Calculated properties

Q: What does DFT-HSE06 give for Cs₂SnHgBr₆ (space group R3̄, #148) (biaxial ε_∥ = +3.6%, (0001) plane)?
A: The strain normal to the (0001) plane is -4.021 %.

Q: What does DFT-HSE06 give for AgScS₂ (space group I4̄2d, #122)?
A: The volume is 24.5 Å³ per atom.

Q: What does PET-OMAD-S (machine-learned potential) give for InGa₂As₃ (space group I4̄m2, #119)?
A: The volume is 24.5 Å³ per atom.

Q: What does DFT-PBEsol give for Pd₃Ga₂B (space group Pmm2, #25)?
A: The volume is 13.6 Å³ per atom.

Task: estimate the DSH result for Zr₃SSe₅ (space group P3m1, #156) (biaxial ε_∥ = +1%, (0001) plane).
Answer: calculated smallest direct gap 1.835 eV

Q: What does DFT-r2SCAN give for HfRh₂Cu (space group P4/mmm, #123) (remark: without LO-TO splitting)?
A: The highest zone-center phonon is 215 cm⁻¹.

Q: What does DFT-r2SCAN give for rock-salt CsBr (space group Fm-3m)?
A: The transverse speed of sound in a polycrystal is 1.223 km/s and the elastic Debye temperature is 111.3 K.
Measurements on CsBr (CsCl type, Pm-3m) find a transverse speed of sound of 1.413 km/s (single crystal, 286 K, Hill average of single-crystal constants, ultrasonic pulse). Measurements on CsBr (Pm-3m) find a Debye temperature of 148 K.

Q: What does DFT-r2SCAN give for Cu₂SiSe₃ (space group Imm2, #44) (at p = 2 GPa) (remark: without LO-TO splitting)?
A: The highest zone-center phonon is 440 cm⁻¹.